r2SCAN+rVV10 gives the reaction ZrCl3* + F* + SiCl4(g) → ZrCl4* + SiFCl3(g) at a top Zr atom (originally bonded to 6 F; already out on the surface, 6.4 Å from its lattice site) on surface-fluorinated monoclinic ZrO2(-111) (F coverage: 18.0 atoms/nm²) (1.33 nm² cell of a rebuilt version of the surface) (remark: not checked against measurements; a state may be metastable; the surface has many rebuilt forms, and lower ones may exist; the surface is metastable, as it has a lower form) a reaction energy of ligand uptake of -0.04 eV.
ωB97M-V//r2SCAN+rVV10 gives the reaction Al* + F* + Hdmae(g) → Al(dmae)* + HF(g) (dmae = 2-dimethylaminoethoxide) at a top Al atom (originally bonded to 5 F) on α-AlF3(01-12) at the pentacoordinated surface site (1.92 nm² surface cell) (remark: not checked against measurements) a reaction energy of ligand uptake of -1.07 eV.
RPBE//r2SCAN+rVV10 gives the reaction In(NH2)2* + F* + NH3(g) → In(NH2)3* + HF(g) at a top In atom (originally bonded to 3 O and 3 F) on In2O3(111) (bixbyite, Ia-3, fluorinated surface, 3.4 F/nm²) (1.78 nm² surface cell) (remark: not checked against measurements) a reaction energy of ligand uptake of 0.95 eV.
r2SCAN+rVV10 gives the reaction Sn(HCOO)2* + F* + HCOOH(g) → Sn(HCOO)3* + HF(g) at a top Sn atom (originally bonded to 5 O and 1 F) on rutile SnO2(110) fluorinated to a coverage of 9.3 F atoms/nm² (1.29 nm² surface cell) (remark: not checked against measurements; a state may be metastable; sensitive to the slab's thickness) a reaction energy of ligand uptake of 0.22 eV.
ωB97M-V//r2SCAN+rVV10 gives the reaction Sc* + F* + Ga(NMe2)3(g) → Sc(NMe2)* + GaF(NMe2)2(g) at a top Sc atom (originally bonded to 6 F) on sixfold-coordinated site on ScF3(100) (1.62 nm² surface cell) (remark: not checked against measurements) a reaction energy of ligand uptake of 0.35 eV.
r2SCAN+rVV10 predicts that the reaction Zr(HCOO)* + F* + HCOOH(g) → Zr(HCOO)2* + HF(g) at the added Zr atom (originally bonded to 6 F) on β-ZrF4(100) slab with one ZrF4 unit added (1.54 nm² surface cell) (remark: not checked against measurements) has a reaction energy of ligand uptake of -0.52 eV.
RPBE//r2SCAN+rVV10 predicts that the reaction GaBr* + F* + SiBr4(g) → GaBr2* + SiFBr3(g) at a top Ga atom (originally bonded to 6 F) on sixfold-coordinated site on GaF3(01-12) (2.01 nm² surface cell) (remark: not checked against measurements; a state may be metastable) has a reaction energy of ligand uptake of -0.08 eV.
rev-vdW-DF2//r2SCAN+rVV10 gives the reaction Ge(acac)2* + Hacac(g) → Ge(acac)3* + H* (on O) at a top Ge atom (originally bonded to 5 O) on bare (110) surface of rutile GeO2 (1.43 nm² surface cell) (remark: not checked against measurements; a state may be metastable; crowded by its periodic images; sensitive to the slab's thickness) a reaction energy of ligand uptake of -1.19 eV.
rev-vdW-DF2//r2SCAN+rVV10 gives the reaction Cu(PMe3)* + PMe3(g) → Cu(PMe3)2* at a top Cu atom (originally bonded to 3 I) on CuI(110) facet (1.52 nm² surface cell) (remark: not checked against measurements; includes a rearrangement of the surface) a reaction energy of ligand uptake of -0.96 eV.
HSE06-D3(BJ)//r2SCAN+rVV10 predicts that the reaction Fe(acac)* + F* + Hacac(g) → Fe(acac)2* + HF(g) at a top Fe atom (originally bonded to 5 F) on fivefold-coordinated site on FeF3(01-12) (1.33 nm² surface cell) (remark: not checked against measurements; a state may be metastable; crowded by its periodic images) has a reaction energy of ligand uptake of 0.50 eV.
rev-vdW-DF2//r2SCAN+rVV10 gives the reaction Ti* + F* + SiH4(g) → TiH* + SiH3F(g) at a top Ti atom (originally bonded to 4 O and 2 F) on fluorinated anatase TiO2(101), with 10.3 F per nm² (1.16 nm² surface cell) (remark: not checked against measurements; a state may be metastable) a reaction energy of ligand uptake of 0.66 eV.
r2SCAN+rVV10 gives the reaction Sn* + THF(g) → Sn(THF)* at a top Sn atom (originally bonded to 6 F) on SnF4(001) facet (1.65 nm² surface cell) (remark: not checked against measurements) a reaction energy of ligand uptake of -1.45 eV.
RPBE//r2SCAN+rVV10 gives the reaction Al* + F* + SiBr4(g) → AlBr* + SiFBr3(g) at a top Al atom (originally bonded to 3 F and 3 O) on fluorinated α-Al2O3(0001), with 10.2 F per nm² (in a rebuilt form of the surface, 1.37 nm² cell) (remark: not checked against measurements; the surface has many rebuilt forms, and lower ones may exist) a reaction energy of ligand uptake of -0.41 eV.
HSE06-D3(BJ)//r2SCAN+rVV10 predicts that the reaction Zr(tfac)2* + F* + Htfac(g) → Zr(tfac)3* + HF(g) (tfac = trifluoroacetylacetonate) at the added Zr atom (originally bonded to 6 F) on β-ZrF4(100) slab with one ZrF4 unit added (1.54 nm² surface cell) (remark: not checked against measurements; crowded by its periodic images) has a reaction energy of ligand uptake of 0.00 eV.
HSE06-D3(BJ)//r2SCAN+rVV10 gives the reaction Ni(OCH3)* + Cl* + CH3OH(g) → Ni(OCH3)2* + HCl(g) at the added Ni atom (originally bonded to 4 Cl) on NiCl2(10-14) surface with one added formula unit of NiCl2 (1.44 nm² surface cell) (remark: not checked against measurements) a reaction energy of ligand uptake of 0.44 eV.
rev-vdW-DF2//r2SCAN+rVV10 predicts that the reaction Y(CF3COO)2* + CF3COOH(g) → Y(CF3COO)3* + H* (on O) at a top Y atom (originally bonded to 5 O) on bare bixbyite Y2O3(111) (1.94 nm² cell) (remark: not checked against measurements; a state may be metastable) has a reaction energy of ligand uptake of -1.98 eV.
r2SCAN+rVV10 gives the reaction Mg* + F* + Al(CH3)3(g) → Mg(CH3)* + AlF(CH3)2(g) at a top Mg atom (originally bonded to 3 O and 3 F) on fluorinated MgO(111), with 13.1 F per nm² (1.22 nm² surface cell) (remark: not checked against measurements) a reaction energy of ligand uptake of 1.01 eV.
rev-vdW-DF2//r2SCAN+rVV10 gives the reaction PdBr* + Cl* + HBr(g) → PdBr2* + HCl(g) at a top Pd atom (originally bonded to 4 Cl) on (110)-oriented α-PdCl2 (1.55 nm² surface cell) (remark: not checked against measurements) a reaction energy of ligand uptake of -0.28 eV.
rev-vdW-DF2//r2SCAN+rVV10 gives the reaction Ni* + PF3(g) → Ni(PF3)* at the added Ni atom (originally bonded to 3 Ni) on adatom-bearing Ni(111) (1.30 nm² surface cell) (remark: not checked against measurements; a state may be metastable) a reaction energy of ligand uptake of -1.37 eV.
rev-vdW-DF2//r2SCAN+rVV10 predicts that the reaction Zn* + Cl* + H2O(g) → Zn(OH)* + HCl(g) at a top Zn atom (originally bonded to 4 Cl) on δ-ZnCl2(100) (1.82 nm² cell) (remark: not checked against measurements) has a reaction energy of ligand uptake of 0.40 eV.
r2SCAN+rVV10 predicts that the reaction Ba(Me2amd)* + F* + H(Me2amd)(g) → Ba(Me2amd)2* + HF(g) (Me2amd = N,N'-dimethylacetamidinate) at a top Ba atom (originally bonded to 7 F) on BaF2(111) (1.48 nm² cell) (remark: not checked against measurements) has a reaction energy of ligand uptake of 1.17 eV.
HSE06-D3(BJ)//r2SCAN+rVV10 gives the reaction CuCl(py)* + pyridine(g) → CuCl(py)2* (py = pyridine) at a top Cu atom (originally bonded to 1 O) on bare Cu2O(111) (1.24 nm² cell) (remark: not checked against measurements; another spin state is close in energy; crowded by its periodic images; its electronic state is in doubt) a reaction energy of ligand uptake of -1.31 eV.
ωB97M-V//r2SCAN+rVV10 predicts that the reaction SrBr* + F* + SiBr4(g) → SrBr2* + SiFBr3(g) at a top Sr atom (originally bonded to 7 F) on SrF2(111) facet (1.29 nm² surface cell) (remark: not checked against measurements; a state may be metastable) has a reaction energy of ligand uptake of -0.73 eV.
r2SCAN+rVV10 gives the reaction YI2* + F* + SiI4(g) → YI3* + SiFI3(g) at a top Y atom (originally bonded to 8 F) on YF3(010) facet (1.66 nm² surface cell) (remark: not checked against measurements) a reaction energy of ligand uptake of -0.32 eV.
ωB97M-V//r2SCAN+rVV10 gives the reaction LaCl3* + pyridine(g) → LaCl3(py)* (py = pyridine) at a top La atom (originally bonded to 6 O) on bare (0001) surface of hexagonal La2O3 (1.20 nm² surface cell) (remark: not checked against measurements; a state may be metastable) a reaction energy of ligand uptake of -0.48 eV.
r2SCAN+rVV10 gives the reaction Mn(CH3COO)* + Cl* + CH3COOH(g) → Mn(CH3COO)2* + HCl(g) at a top Mn atom (originally bonded to 5 Cl) on MnCl2(10-14) (1.58 nm² cell) (remark: not checked against measurements) a reaction energy of ligand uptake of 0.14 eV.